Computed values

DFT-PBE gives the (001) surface of CdSe (Fm-3m) (17.2 Å film) an E_surf of 0.21 J/m^2.
revPBE predicts that the (100) surface of tetragonal HfO2 (7.1-Å-thick slab) (remark: doubtful: it includes the strain energy of another functional's geometry) has an E_surf of 0.77 J/m^2.
DFT (LDA) predicts that the (100) surface of VReSi4 (C2/m) (15.4 Å film) (remark: doubtful: it includes the strain energy of another functional's geometry) has an E_surf of 2.71 J/m^2.
PBE+D3(BJ) predicts that the (0001) surface of β-N4Si3 (7.3-Å-thick slab) (remark: doubtful: it includes the strain energy of another functional's geometry) has an E_surf of 3.06 J/m^2. Measurements on N4Si3 (phase not stated) find a mean surface energy of 1.8 J/m² (powder, clean, not oxidised).
DFT-PBEsol gives the (100) surface of TiMoSi2 (Imm2) (7.7 Å film) an E_surf of 2.27 J/m^2.
PET-OMat-S (machine-learned potential) gives the (110) surface of Cs2SnBr2I4 (Imm2) (13.7 Å film) an E_surf of 0.02 J/m^2.
PET-MAD-S 1.6 (machine-learned potential) gives the (010) surface of ordered Zr1.5Ti0.5N (Amm2, no. 38) (15.4-Å-thick slab) an E_surf of 2.30 J/m^2.
DFT-PBE predicts that the (001) surface of S2Sn (Fd-3m, no. 227) (5.3-Å-thick slab) has an E_surf of 0.28 J/m^2.
DFT-r2SCAN gives the (10-11) surface of Bi2GeSe2Te2 (R-3m, no. 166) (10.7-Å-thick slab) (remark: doubtful: it includes the strain energy of another functional's geometry) an E_surf of 0.09 J/m^2.
MEAM (force field) predicts that the (010) surface of Mn2Fe2Co (Cm) (4.8 Å film) has an E_surf of 1.92 J/m^2.
MACE-MPA-0 (machine-learned potential) predicts that the (0001) surface of D019 Mg3Sn (5.2-Å-thick slab) has an E_surf of 0.49 J/m^2.
DFT-PBEsol gives the (101) surface of ordered Ba0.5Sr0.5Cl2 (P4/mmm, no. 123) (4.1-Å-thick slab) an E_surf of 0.21 J/m^2.
DFT-PBEsol gives the (110) surface of Fe2PdPt (Pmmm, no. 47) (4.3-Å-thick slab) an E_surf of 2.01 J/m^2.
PET-OMAD-S (machine-learned potential) predicts that the (11-20) surface of CsLuS2 (P63/mmc) (7.9 Å film) has an E_surf of 0.41 J/m^2.
DFT-PBE predicts that the (10-11) surface of InGaO3 (R-3) (8.6 Å film) (remark: doubtful: it includes the strain energy of another functional's geometry) has an E_surf of 1.52 J/m^2.
DFT-PBEsol predicts that the (110) surface of CoPd (Pmmm, no. 47) (6.4-Å-thick slab) has an E_surf of 1.91 J/m^2.